Calculated properties

formula; symmetry; functional; net magnetic moment [μB per atom]
Ti2Ba3O7; Fmm2, #42; DFT-r2SCAN; 0.00
half-Heusler NbIrGe; F-43m; DFT-r2SCAN; 0.00
Nb2Be3N4; P-6m2, #187; DFT-r2SCAN; 0.00
Al4LaCaSi4; P-3m1, #164; DFT-r2SCAN; 0.00
MnHg2In4Pb2; C2/m; DFT-r2SCAN; 0.00
InCs6Sb3; P2_1/m, #11; r2SCAN+rVV10; 0.00
Nb3TiO8; P-4m2, #115; DFT-r2SCAN; 0.22
IrBiSe; P2_13, #198; DFT-r2SCAN; 0.00
Li2SrGeTe4; I-42m; HSE06+D3; 0.00
Al4Sb3Te; I-42m, #121; DFT-r2SCAN; 0.00
Al2BeSiP4; I-4, #82; DFT-r2SCAN; 0.00
Mg2Si2As3P; C2, #5; DFT-r2SCAN; 0.00